Calculated properties

We ran HSE on LiGaSnSe4 (space group Aem2) and found that its density is 4.524 g/cm³, its mean distance to the nearest neighbour is 2.429 Å, its lattice constant a is 8.380 Å, its lattice constant b is 8.045 Å and its lattice constant c is 11.13 Å.

We ran r²SCAN on Mo₄N₃ (space group C2/m) and found that its density is 9.310 g/cm³, its mean distance to the nearest neighbour is 2.132 Å, its lattice constant a is 10.15 Å, its lattice constant b is 2.913 Å, its lattice constant c is 5.257 Å and its β of the conventional cell is 102.2 °.

We ran r²SCAN on MoAg₂ (space group Cmcm) and found that its density is 10.30 g/cm³, its mean distance to the nearest neighbour is 2.696 Å, its lattice constant a is 8.624 Å, its lattice constant b is 5.176 Å, its lattice constant c is 4.501 Å and its mean distance from the Ag site to its 12 nearest neighbours is 2.884 Å.

We ran r²SCAN on ZnCdSbN3 (space group Cm) and found that its density is 6.541 g/cm³, its mean distance to the nearest neighbour is 2.030 Å, its lattice constant a is 5.988 Å, its lattice constant b is 10.38 Å, its lattice constant c is 11.16 Å and its β of the conventional cell is 90.29 °.

We ran r²SCAN on InAl₃PBi₃ (space group Pmm2) and found that its density is 5.910 g/cm³, its mean distance to the nearest neighbour is 2.608 Å, its lattice constant a is 4.380 Å, its lattice constant b is 8.843 Å and its lattice constant c is 6.194 Å.

When Y₂TiFe₃Ge₄ (space group C222) is calculated with GGA-PBEsol, the density is 6.900 g/cm³, the mean distance to the nearest neighbour is 2.527 Å, the lattice constant a is 5.511 Å, the lattice constant b is 10.85 Å, the lattice constant c is 5.503 Å and the mean distance from the Ti site to its 4 nearest neighbours is 2.484 Å.

When AgCu₂PTe₄ (space group P1) is calculated with r²SCAN, the density is 5.993 g/cm³, the mean distance to the nearest neighbour is 2.559 Å, the lattice constant a is 7.216 Å, the lattice constant b is 7.580 Å and the lattice constant c is 8.516 Å.

We ran r²SCAN on B₃AlP₄ (space group Amm2) and found that its density is 2.746 g/cm³, its mean distance to the nearest neighbour is 2.026 Å, its lattice constant a is 3.355 Å, its lattice constant b is 6.812 Å, its lattice constant c is 9.702 Å and its mean distance from the P site to its 4 nearest neighbours is 2.084 Å.

We ran r²SCAN on Cd₄CuO₅ (space group I4/m) and found that its density is 7.894 g/cm³, its mean distance to the nearest neighbour is 2.168 Å, its lattice constant a is 7.221 Å, its lattice constant c is 4.787 Å and its mean distance from the Cu site to its 5 nearest neighbours is 2.149 Å.

When ZrFeS2 (space group Pmma) is calculated with r²SCAN (remark: not the ground state), the density is 5.263 g/cm³, the mean distance to the nearest neighbour is 2.526 Å, the lattice constant a is 6.361 Å, the lattice constant b is 3.505 Å, the lattice constant c is 5.977 Å and the mean distance from the Fe site to its 6 nearest neighbours is 2.522 Å.

We ran r²SCAN on TaFeN₄ (space group P2₁2₁2) and found that its density is 9.058 g/cm³, its mean distance to the nearest neighbour is 1.604 Å, its lattice constant a is 4.015 Å, its lattice constant b is 4.649 Å, its lattice constant c is 5.752 Å and its mean distance from the Ta site to its 6 nearest neighbours is 2.106 Å.

When Nb2Co3 (space group I4/mmm) is calculated with r²SCAN (remark: doubtful: a missing or small moment may come from starting with too little spin, or none), the density is 9.077 g/cm³, the mean distance to the nearest neighbour is 2.538 Å, the lattice constant a is 3.135 Å, the lattice constant c is 13.50 Å and the mean distance from the Co site to its 14 nearest neighbours is 2.760 Å.